Simulation summary

compound, space group, theory, lattice constant a [Å], lattice constant b [Å], lattice constant c [Å], density [g/cm³], mean distance to the nearest neighbour [Å], shortest distance from Hf to its first shell of neighbours [Å], measured
orthorhombic hafnia (HfO2), #29, r2SCAN meta-GGA, 5.222, 5.008, 5.037, 10.61, 2.053, 2.025, "HfO2 (tetragonal, P42/nmc): density 10 g/cm³"